Simulation summary

Compound  Space group  System  Theory  Remark  Result
Nb2CO2  -  atomically thin sheet  GGA-PBEsol  -  electronic density of states near the Fermi level (within about 0.2 eV) 0.198 states/eV per atom
orthorhombic CuScSn2O6  No. 25  -  GGA-PBEsol  doubtful  electronic density of states near the Fermi level (within about 0.2 eV) 0.121 states/eV per atom
Fe2CoAu  P4/mmm  -3% biaxial strain in the (110) plane  GGA-PBEsol  -  electronic density of states near the Fermi level (within about 0.2 eV) 0.919 states/eV per atom; average Fermi velocity 2.851 10⁵ m/s; spin polarization ratio near the Fermi energy -64.57 %; max. atomic spin moment ms 2.642 μ_B
HfPtSi2  Pmn21  -1.2% biaxial strain in the (001) plane  GGA-PBE  -  electronic density of states near the Fermi level (within about 0.2 eV) 0.299 states/eV per atom; strain-induced change in total energy 3.705 meV per atom; mean biaxial stress (tension positive) -3.142 GPa